Ag3NSeO3 (R3c) | r2SCAN | maximum thickness-shear-mode (TSM) coupling coefficient k²: 6.7 % | maximum effective transverse piezoelectric stress constant of a clamped thin film: 0.38 C/m2 | highest figure of merit for piezoelectric energy harvesting: 1.4 GPa
Mg2InTaO6 (R3) | r2SCAN | maximum thickness-shear-mode (TSM) coupling coefficient k²: 5.5 % | maximum effective transverse piezoelectric stress constant of a clamped thin film: 0.96 C/m2 | highest figure of merit for piezoelectric energy harvesting: 6.9 GPa
Ca2ZnAs2 (Cmc21) | r2SCAN | maximum thickness-shear-mode (TSM) coupling coefficient k²: 11.8 % | maximum effective transverse piezoelectric stress constant of a clamped thin film: 1.06 C/m2 | highest figure of merit for piezoelectric energy harvesting: 7.1 GPa
Ca2Sn3O8 (P63mc) | r2SCAN | maximum thickness-shear-mode (TSM) coupling coefficient k²: 3.8 % | maximum effective transverse piezoelectric stress constant of a clamped thin film: 0.65 C/m2 | highest figure of merit for piezoelectric energy harvesting: 6.0 GPa
GeSiS4 (I-4) | r2SCAN | maximum thickness-shear-mode (TSM) coupling coefficient k²: 0.5 % | maximum effective transverse piezoelectric stress constant of a clamped thin film: 0.15 C/m2 | highest figure of merit for piezoelectric energy harvesting: 0.3 GPa
MnHfTiO6 (P4_2nm) | r²SCAN+U and HSE06 | maximum thickness-shear-mode (TSM) coupling coefficient k²: 0.0 % | maximum effective transverse piezoelectric stress constant of a clamped thin film: 0.05 C/m2 | highest figure of merit for piezoelectric energy harvesting: 0.01 GPa
Y3Au3Sb4 (I-43d) | r2SCAN | maximum thickness-shear-mode (TSM) coupling coefficient k²: 6.9 % | maximum effective transverse piezoelectric stress constant of a clamped thin film: 1.07 C/m2 | highest figure of merit for piezoelectric energy harvesting: 4.0 GPa
Rb2S3 (Cmc2_1) | r²SCAN+rVV10 and r²SCAN | maximum thickness-shear-mode (TSM) coupling coefficient k²: 1.2 % | maximum effective transverse piezoelectric stress constant of a clamped thin film: 0.20 C/m2 | highest figure of merit for piezoelectric energy harvesting: 0.76 GPa
WMo3Se4S4 (P3m1) | r²SCAN+rVV10 and r²SCAN | maximum thickness-shear-mode (TSM) coupling coefficient k²: 0.0 % | maximum effective transverse piezoelectric stress constant of a clamped thin film: 0.05 C/m2 | highest figure of merit for piezoelectric energy harvesting: 0.02 GPa
Sn2SeS (Pmn2_1) | r²SCAN+rVV10 and r²SCAN | maximum thickness-shear-mode (TSM) coupling coefficient k²: 1.4 % | maximum effective transverse piezoelectric stress constant of a clamped thin film: 0.36 C/m2 | highest figure of merit for piezoelectric energy harvesting: 0.57 GPa
β-Li2BeSiO4 | r2SCAN | maximum thickness-shear-mode (TSM) coupling coefficient k²: 5.7 % | maximum effective transverse piezoelectric stress constant of a clamped thin film: 0.64 C/m2 | highest figure of merit for piezoelectric energy harvesting: 6.6 GPa
SrCaMgP2 (Cmc2_1) | r²SCAN+rVV10 and r²SCAN | maximum thickness-shear-mode (TSM) coupling coefficient k²: 12.1 % | maximum effective transverse piezoelectric stress constant of a clamped thin film: 1.04 C/m2 | highest figure of merit for piezoelectric energy harvesting: 7.2 GPa
C3H10Mn2N2Se2 (Cmc2_1) | r²SCAN+rVV10 and HSE06 | maximum thickness-shear-mode (TSM) coupling coefficient k²: 2.5 % | maximum effective transverse piezoelectric stress constant of a clamped thin film: 0.14 C/m2 | highest figure of merit for piezoelectric energy harvesting: 0.4 GPa
Ca2LaNbO6 (R3) | r2SCAN | maximum thickness-shear-mode (TSM) coupling coefficient k²: 9.5 % | maximum effective transverse piezoelectric stress constant of a clamped thin film: 0.87 C/m2 | highest figure of merit for piezoelectric energy harvesting: 3.8 GPa
Mg2FeSbO6 (R3) | r²SCAN+U and HSE06 | maximum thickness-shear-mode (TSM) coupling coefficient k²: 2.3 % | maximum effective transverse piezoelectric stress constant of a clamped thin film: 0.49 C/m2 | highest figure of merit for piezoelectric energy harvesting: 2.2 GPa
CsPO2N2H4 (P4_32_12) | r2SCAN | maximum thickness-shear-mode (TSM) coupling coefficient k²: 0.0 % | maximum effective transverse piezoelectric stress constant of a clamped thin film: 0.03 C/m2 | highest figure of merit for piezoelectric energy harvesting: 0.02 GPa
Bi3TiSbO9 (P2_1) | r2SCAN | maximum thickness-shear-mode (TSM) coupling coefficient k²: 6.7 % | maximum effective transverse piezoelectric stress constant of a clamped thin film: 2.82 C/m2 | highest figure of merit for piezoelectric energy harvesting: 13.8 GPa
ScHfTaO6 (P4_2nm) | r2SCAN | maximum thickness-shear-mode (TSM) coupling coefficient k²: 0.0 % | maximum effective transverse piezoelectric stress constant of a clamped thin film: 0.12 C/m2 | highest figure of merit for piezoelectric energy harvesting: 0.05 GPa
TeF4 (P2_12_12_1) | r²SCAN+rVV10 and r²SCAN | maximum thickness-shear-mode (TSM) coupling coefficient k²: 3.8 % | maximum effective transverse piezoelectric stress constant of a clamped thin film: 0.35 C/m2 | highest figure of merit for piezoelectric energy harvesting: 0.7 GPa
Ca4Al6O12Te (I-43m) | r2SCAN | maximum thickness-shear-mode (TSM) coupling coefficient k²: 9.1 % | maximum effective transverse piezoelectric stress constant of a clamped thin film: 0.61 C/m2 | highest figure of merit for piezoelectric energy harvesting: 4.7 GPa
CaLaCrTiO6 (Pc) | r²SCAN+U and HSE06 | maximum thickness-shear-mode (TSM) coupling coefficient k²: 0.3 % | maximum effective transverse piezoelectric stress constant of a clamped thin film: 0.42 C/m2 | highest figure of merit for piezoelectric energy harvesting: 0.74 GPa
CdZnSi2As4 (I-4) | r2SCAN | maximum thickness-shear-mode (TSM) coupling coefficient k²: 0.1 % | maximum effective transverse piezoelectric stress constant of a clamped thin film: 0.15 C/m2 | highest figure of merit for piezoelectric energy harvesting: 0.2 GPa
MgMn5O8 (I-4m2) | r²SCAN+U and HSE06 | maximum thickness-shear-mode (TSM) coupling coefficient k²: 0.1 % | maximum effective transverse piezoelectric stress constant of a clamped thin film: 0.06 C/m2 | highest figure of merit for piezoelectric energy harvesting: 0.03 GPa
Ca3Ga3NbSi2O14 (P321) | r2SCAN | maximum thickness-shear-mode (TSM) coupling coefficient k²: 5.0 % | maximum effective transverse piezoelectric stress constant of a clamped thin film: 1.32 C/m2 | highest figure of merit for piezoelectric energy harvesting: 9.6 GPa